PET-OMat-S+D3(BJ) (machine-learned potential) predicts that a neutral Bi vacancy (site 2 of 3) in Bi3SbSTe5 (P1) (30-atom cell, from the pure elements) has a formation energy of 1.83 eV. DFT-PBEsol gives a neutral Co-on-Fe antisite defect in α′-FeCo (32-atom cell, Fe-rich) (remark: doubtful: it includes the strain energy of another functional's geometry) a formation energy of 0.38 eV. DFT (LDA) predicts that a neutral vacancy on the Se sublattice in tetragonal Zn2SSe (P-4m2) (under -1% of biaxial strain in the (001) plane, 32-atom cell, from the pure elements) (remark: doubtful: it includes the strain energy of another functional's geometry) has a formation energy of 3.96 eV. PBEsol+D3(BJ) predicts that a neutral vacancy on the Li sublattice (9-fold site) in hexagonal lithium bismuthide (P63/mmc) (24-atom cell, Li-rich) has a formation energy of 1.50 eV.